Computed values

OH-terminated m-HfO2(-111) (terminal OH: 2.3 nm⁻², bridging OH: 2.3 nm⁻²), surface Hf atom (bonded to 6 O, and to N of the adsorbate; 1.5 Å below the adsorbate-free surface's top heavy atom) beside intact adsorbed ZrCp(NMe2)3, areal coverage of 0.76 per square nanometer by HSE06 ΔSCF on r²SCAN+rVV10 geometries (remark: its lab check passed, but had no case like this; less sure for a transition metal in a compound) -> hafnium 4f7/2 core-electron binding energy shift (ΔCEBE) from the same level in the substrate 0.12 eV